Cu6InO8Cl (space group Fm-3m); r2SCAN meta-GGA; electric field gradient Vzz at Cu -6.32 ×10²¹ V/m²; (Vxx − Vyy)/Vzz at the Cu site 0.09; Cu quadrupolar coupling magnitude 33.6 MHz; highest Cu NQR frequency 16.8 MHz; electric field gradient Vzz at In 1.71 ×10²¹ V/m²; (Vxx − Vyy)/Vzz at the In site 0.28
Ba3SrAg4 (space group Pmm2); r2SCAN meta-GGA; electric field gradient Vzz at Sr 2.29 ×10²¹ V/m²; (Vxx − Vyy)/Vzz at the Sr site 0.21; Sr quadrupolar coupling magnitude 16.9 MHz; highest Sr NQR frequency 2.81 MHz